Calculated properties

Q: What does DFT (r2SCAN) give for HfTiAg [P4/nmm, No. 129]?
A: The density of states within about 0.2 eV of the Fermi level is 0.627 states/eV per atom.

Q: What does DFT (r2SCAN) give for ordered Sc2In0.5Al0.5 [P-6m2, No. 187] (under +1.5% shear between [0001] and [1-100])?
A: The density of states within about 0.2 eV of the Fermi level is 1.259 states/eV per atom, the energy relative to the unstrained cell is 0.772 meV/atom and the shear stress is 0.746 GPa.

Task: estimate the DFT (LDA) result for VWAgPt [Pmmm, No. 47].
Answer: density of states within about 0.2 eV of the Fermi level 1.030 states/eV per atom and mean Fermi velocity 3.265 10⁵ m/s

Task: estimate the WC result for MgHf3As4 [Pm-3m, No. 221].
Answer: density of states within about 0.2 eV of the Fermi level 0.310 states/eV per atom

Task: estimate the AM05 result for La3Zn2Ga [P4/mmm, No. 123] (+1.5% (100) biaxial strain, out-of-plane dimension fixed).
Answer: density of states within about 0.2 eV of the Fermi level 1.131 states/eV per atom

Task: estimate the rev-vdW-DF2 result for Ba2CoAuN [P4/mmm, No. 123] (pressure: 4.5 GPa).
Answer: density of states within about 0.2 eV of the Fermi level 0.448 states/eV per atom

Task: estimate the DFT (r2SCAN) result for NiAlGe [F-43m, No. 216] (under uniaxial strain of +2.4% in the [110] direction, other dimensions fixed).
Answer: density of states within about 0.2 eV of the Fermi level 0.336 states/eV per atom, mean Fermi velocity 8.959 10⁵ m/s, energy relative to the unstrained cell 5.888 meV/atom and uniaxial stress, positive in tension 5.080 GPa

Q: What does hybrid DFT (HSE06) give for Hf3Si [I4/mmm, No. 139]?
A: The density of states within about 0.2 eV of the Fermi level is 0.425 states/eV per atom and the mean Fermi velocity is 5.237 10⁵ m/s.

Q: What does r2SCAN-L give for Ta2Nb2Ru [I4/mmm, No. 139]?
A: The density of states within about 0.2 eV of the Fermi level is 0.607 states/eV per atom.

Task: estimate the r2SCAN+SOC result for GaAl2BSb4 [R3m, No. 160].
Answer: density of states within about 0.2 eV of the Fermi level 0.022 states/eV per atom

Q: What does DFT-PBEsol give for delafossite CuScO2 [R-3m, No. 166]?
A: The density of states within about 0.2 eV of the Fermi level is 0.809 states/eV per atom, the mean Fermi velocity is 2.007 10⁵ m/s, the spin polarisation near the Fermi level is -45.53 % and the largest spin moment on one atom is 0.672 μB.

Task: estimate the hybrid DFT (HSE06) result for Pt5Ge [C2/m].
Answer: density of states within about 0.2 eV of the Fermi level 0.524 states/eV per atom

Q: What does WC give for TaTi3Ge2 [I4mm, No. 107]?
A: The density of states within about 0.2 eV of the Fermi level is 0.761 states/eV per atom.

Task: estimate the DFT-PBEsol result for La2SnSe [R-3m, No. 166].
Answer: density of states within about 0.2 eV of the Fermi level 0.462 states/eV per atom, mean Fermi velocity 3.279 10⁵ m/s, shear modulus (Hill average) 24.61 GPa, Young's modulus (Hill average) 64.80 GPa, elastic constant C11 85.74 GPa and elastic constant C12 40.86 GPa

Task: estimate the HSEsol result for ZrIn3 [I4/mmm, No. 139] (+2.4% (001) biaxial strain, out-of-plane dimension fixed).
Answer: density of states within about 0.2 eV of the Fermi level 0.327 states/eV per atom, mean Fermi velocity 7.176 10⁵ m/s, energy relative to the unstrained cell 17.08 meV/atom and mean in-plane stress, positive in tension 5.055 GPa

Task: estimate the r2SCAN+rVV10 result for CoAg5 [P4/mmm, No. 123].
Answer: density of states within about 0.2 eV of the Fermi level 0.392 states/eV per atom, spin polarisation near the Fermi level -31.45 % and largest spin moment on one atom 2.100 μB